DFT results

## AgLaSi3Sr (Fmmm, #69)
DFT-r2SCAN results
electronic density of states at the Fermi level N(EF): 0.46 per eV per atom

## Au2IrMg4 (R-3m, #166)
DFT-r2SCAN results
electronic density of states at the Fermi level N(EF): 0.38 per eV per atom

## IrSnZr (P-62c, #190)
DFT-r2SCAN results
electronic density of states at the Fermi level N(EF): 0.42 per eV per atom

## AlRhRuSc (Pmmm, #47)
DFT-r2SCAN results
electronic density of states at the Fermi level N(EF): 0.38 per eV per atom

## AlCu2Pd6 (Fmmm, #69)
DFT-r2SCAN results
electronic density of states at the Fermi level N(EF): 0.39 per eV per atom

## AlBa5O11Pt2 (Pnma, #62)
DFT-r2SCAN results
electronic density of states at the Fermi level N(EF): 0.35 per eV per atom

## Ti2MnPt (P4/mmm)
DFT-r2SCAN results
electronic density of states at the Fermi level N(EF): 0.84 per eV per atom

## B2CaCoRu2 (Cmmm, #65)
DFT-r2SCAN results
electronic density of states at the Fermi level N(EF): 0.49 per eV per atom